gas-phase abstraction reaction of WF6 with GeH3 to give WF5 and GeH3F by transition-state theory with Eckart tunneling on r²SCAN-D4//ωB97X-D3(BJ) (remark: not checked against measurements; strong spin-orbit coupling is left out) -> log10 of the rate constant in cm³ molecule⁻¹ s⁻¹ (100 °C, high-pressure limit) -11.3, log10 of the rate constant in cm³ molecule⁻¹ s⁻¹ (200 °C, high-pressure limit) -11.4, log10 of the rate constant in cm³ molecule⁻¹ s⁻¹ (300 °C, high-pressure limit) -11.4, log10 of the rate constant in cm³ molecule⁻¹ s⁻¹ (400 °C, high-pressure limit) -11.4
ligand redistribution Rh(C2H5)2Cl(g) + Zn(C2H5)2(g) → Rh(C2H5)3(g) + Zn(C2H5)Cl(g) by transition-state theory with Eckart tunneling on PBE0-D3(BJ)//ωB97X-D3(BJ) (remark: not checked against measurements; overstated, as the saddle lies below the reactants) -> log10 of the rate constant in cm³ molecule⁻¹ s⁻¹ (100 °C, high-pressure limit) -9.7, log10 of the rate constant in cm³ molecule⁻¹ s⁻¹ (200 °C, high-pressure limit) -10.9, log10 of the rate constant in cm³ molecule⁻¹ s⁻¹ (300 °C, high-pressure limit) -11.9, log10 of the rate constant in cm³ molecule⁻¹ s⁻¹ (400 °C, high-pressure limit) -12.6
the gas-phase protolysis SiH2I2 + CH3CH2OH → SiH2IOCH2CH3 + HI by transition-state theory with Eckart tunneling on CCSD(T)//ωB97X-D3(BJ) (remark: the same calculation in ωB97M-V missed its lab check on rates; its basis overbinds saddles with such heavy atoms, so the barrier is probably too low) -> log10 of the rate constant in cm³ molecule⁻¹ s⁻¹ (100 °C, high-pressure limit) -18.5, log10 of the rate constant in cm³ molecule⁻¹ s⁻¹ (200 °C, high-pressure limit) -17.8, log10 of the rate constant in cm³ molecule⁻¹ s⁻¹ (300 °C, high-pressure limit) -17.3, log10 of the rate constant in cm³ molecule⁻¹ s⁻¹ (400 °C, high-pressure limit) -16.9
gas-phase protolysis TaH3Cp2 + CH3C(O)OH → TaH3(CH3C(O)O)Cp + CpH by transition-state theory with Eckart tunneling on r²SCAN-D4//ωB97X-D3(BJ) (remark: the same calculation in ωB97M-V missed its lab check on rates; part of the path wasn't followed, so the barrier may be higher) -> log10 of the rate constant in cm³ molecule⁻¹ s⁻¹ (100 °C, high-pressure limit) -30.7, log10 of the rate constant in cm³ molecule⁻¹ s⁻¹ (200 °C, high-pressure limit) -27.3, log10 of the rate constant in cm³ molecule⁻¹ s⁻¹ (300 °C, high-pressure limit) -25.1, log10 of the rate constant in cm³ molecule⁻¹ s⁻¹ (400 °C, high-pressure limit) -23.4
gas-phase reaction MoCl5 + CH3CH2OH → Mo(CH3CH2O)Cl4 + HCl by transition-state theory with Eckart tunneling on PBE0-D3(BJ)//ωB97X-D3(BJ) (remark: the same calculation in ωB97M-V missed its lab check on rates) -> log10 of the rate constant in cm³ molecule⁻¹ s⁻¹ (100 °C, high-pressure limit) -14.6, log10 of the rate constant in cm³ molecule⁻¹ s⁻¹ (200 °C, high-pressure limit) -14.8, log10 of the rate constant in cm³ molecule⁻¹ s⁻¹ (300 °C, high-pressure limit) -14.8, log10 of the rate constant in cm³ molecule⁻¹ s⁻¹ (400 °C, high-pressure limit) -14.8
homogeneous gas-phase silylation step VCl4 + Si2Cl6 → V(SiCl3)Cl3 + SiCl4 by transition-state theory with Eckart tunneling on r²SCAN-D4//ωB97X-D3(BJ) (remark: not checked against measurements) -> log10 of the rate constant in cm³ molecule⁻¹ s⁻¹ (100 °C, high-pressure limit) -46.6, log10 of the rate constant in cm³ molecule⁻¹ s⁻¹ (200 °C, high-pressure limit) -39.9, log10 of the rate constant in cm³ molecule⁻¹ s⁻¹ (300 °C, high-pressure limit) -35.6, log10 of the rate constant in cm³ molecule⁻¹ s⁻¹ (400 °C, high-pressure limit) -32.5
gas-phase reaction SnCl2F2 + HF → SnClF3 + HCl by transition-state theory with Eckart tunneling on CCSD(T)//ωB97X-D3(BJ) (remark: the same calculation in ωB97M-V missed its lab check on rates; its basis overbinds saddles with such heavy atoms, so the barrier is probably too low) -> log10 of the rate constant in cm³ molecule⁻¹ s⁻¹ (100 °C, high-pressure limit) -21.6, log10 of the rate constant in cm³ molecule⁻¹ s⁻¹ (200 °C, high-pressure limit) -19.8, log10 of the rate constant in cm³ molecule⁻¹ s⁻¹ (300 °C, high-pressure limit) -18.6, log10 of the rate constant in cm³ molecule⁻¹ s⁻¹ (400 °C, high-pressure limit) -17.7
gas-phase reaction Rh(C2H4)(acac) + CH3OH → RhH(C2H4)(CH3O)(acac), acac: acetylacetonate by transition-state theory with Eckart tunneling on PBE0-D3(BJ)//ωB97X-D3(BJ) (remark: the same calculation in ωB97M-V missed its lab check on rates; may be far slower at low pressure) -> log10 of the rate constant in cm³ molecule⁻¹ s⁻¹ (100 °C, high-pressure limit) -15.9, log10 of the rate constant in cm³ molecule⁻¹ s⁻¹ (200 °C, high-pressure limit) -15.7, log10 of the rate constant in cm³ molecule⁻¹ s⁻¹ (300 °C, high-pressure limit) -15.5, log10 of the rate constant in cm³ molecule⁻¹ s⁻¹ (400 °C, high-pressure limit) -15.3
Ir(acac)(CO)2 + PH3 → IrH(acac)(PH2)(CO)2 (gas-phase oxidative addition), acac: acetylacetonate by transition-state theory with Eckart tunneling on r²SCAN-D4//ωB97X-D3(BJ) (remark: the same calculation in ωB97M-V missed its lab check on rates; may be far slower at low pressure) -> log10 of the rate constant in cm³ molecule⁻¹ s⁻¹ (100 °C, high-pressure limit) -24.3, log10 of the rate constant in cm³ molecule⁻¹ s⁻¹ (200 °C, high-pressure limit) -22.0, log10 of the rate constant in cm³ molecule⁻¹ s⁻¹ (300 °C, high-pressure limit) -20.4, log10 of the rate constant in cm³ molecule⁻¹ s⁻¹ (400 °C, high-pressure limit) -19.3
the gas-phase ligand exchange BH(CH3)2 + SiH4 → BH2CH3 + SiH3CH3 by transition-state theory with Eckart tunneling on PW6B95-D3(BJ)//ωB97X-D3(BJ) (remark: not checked against measurements) -> log10 of the rate constant in cm³ molecule⁻¹ s⁻¹ (100 °C, high-pressure limit) -26.7, log10 of the rate constant in cm³ molecule⁻¹ s⁻¹ (200 °C, high-pressure limit) -24.0, log10 of the rate constant in cm³ molecule⁻¹ s⁻¹ (300 °C, high-pressure limit) -22.2, log10 of the rate constant in cm³ molecule⁻¹ s⁻¹ (400 °C, high-pressure limit) -21.0
ligand redistribution In(CH3)3(g) + GeH4(g) → InH(CH3)2(g) + GeH3CH3(g) by transition-state theory with Eckart tunneling on PBE0-D3(BJ)//ωB97X-D3(BJ) (remark: not checked against measurements) -> log10 of the rate constant in cm³ molecule⁻¹ s⁻¹ (100 °C, high-pressure limit) -33.0, log10 of the rate constant in cm³ molecule⁻¹ s⁻¹ (200 °C, high-pressure limit) -28.9, log10 of the rate constant in cm³ molecule⁻¹ s⁻¹ (300 °C, high-pressure limit) -26.3, log10 of the rate constant in cm³ molecule⁻¹ s⁻¹ (400 °C, high-pressure limit) -24.3
ligand redistribution WH(O)Cl3(g) + AlH3(g) → WH2(O)Cl2(g) + AlH2Cl(g) by transition-state theory with Eckart tunneling on CCSD(T)//ωB97X-D3(BJ) (ωB97X-V for some structures) (remark: not checked against measurements; overstated, as the saddle lies below the reactants; its basis overbinds saddles with such heavy atoms, so the barrier is probably too low) -> log10 of the rate constant in cm³ molecule⁻¹ s⁻¹ (100 °C, high-pressure limit) -11.8, log10 of the rate constant in cm³ molecule⁻¹ s⁻¹ (200 °C, high-pressure limit) -12.0, log10 of the rate constant in cm³ molecule⁻¹ s⁻¹ (300 °C, high-pressure limit) -12.1, log10 of the rate constant in cm³ molecule⁻¹ s⁻¹ (400 °C, high-pressure limit) -12.2